Computed values

When InGaSb2Se2Te4 (Pm) is calculated with HSE06+D3(BJ) (remark: doubtful: it includes the strain energy of another functional's geometry), the ΔE_mix vs. R3m InSbSeTe2 and R3m GaSbSeTe2 is 7.386 meV per atom.